First-principles data

* gas-phase reaction Ta(OtBu)5 → Ta(OtBu)4 + OtBu: PBE0-D3(BJ) Ta-O distance to the leaving ligand in the reactant 1.925 Å, total Wiberg-Mayer bond order to the leaving ligand 0.87, relaxed force constant of the bond that breaks 315 N/m, Bader charge on the leaving ligand in the reactant -0.62 e, electronic dissociation energy to unrelaxed fragments 533 kJ/mol
* gas-phase reaction TaCl4(OCH2CF3) → TaCl4 + OCH2CF3: PBE0-D3(BJ) Ta-O distance to the leaving ligand in the reactant 1.866 Å, total Wiberg-Mayer bond order to the leaving ligand 1.04, relaxed force constant of the bond that breaks 413 N/m, Bader charge on the leaving ligand in the reactant -0.53 e, electronic dissociation energy to unrelaxed fragments 467 kJ/mol
* gas-phase reaction TaCl(OH)4 → TaCl(OH)3 + OH: PBE0-D3(BJ) Ta-O distance to the leaving ligand in the reactant 1.898 Å, total Wiberg-Mayer bond order to the leaving ligand 1.00, relaxed force constant of the bond that breaks 371 N/m, Bader charge on the leaving ligand in the reactant -0.59 e, electronic dissociation energy to unrelaxed fragments 540 kJ/mol
* gas-phase reaction TaF5(thf) → TaF5 + THF, thf: tetrahydrofuran: PBE0-D3(BJ) Ta-O distance to the leaving ligand in the reactant 2.193 Å, total Wiberg-Mayer bond order to the leaving ligand 0.35, relaxed force constant of the bond that breaks 128 N/m, Bader charge on the leaving ligand in the reactant 0.11 e, electronic dissociation energy to unrelaxed fragments 168 kJ/mol
* the gas-phase reaction TaF4(OH) → TaF4 + OH: PBE0-D3(BJ) Ta-O distance to the leaving ligand in the reactant 1.867 Å, total Wiberg-Mayer bond order to the leaving ligand 1.06, relaxed force constant of the bond that breaks 411 N/m, Bader charge on the leaving ligand in the reactant -0.54 e, electronic dissociation energy to unrelaxed fragments 535 kJ/mol
* gas-phase reaction TaCl4(acac) → TaCl4 + acac, acac: acetylacetonato: PBE0-D3(BJ) Ta-O distance to the leaving ligand in the reactant 2.044 Å, total Wiberg-Mayer bond order to the leaving ligand 1.13, Bader charge on the leaving ligand in the reactant -0.55 e, electronic dissociation energy to unrelaxed fragments 564 kJ/mol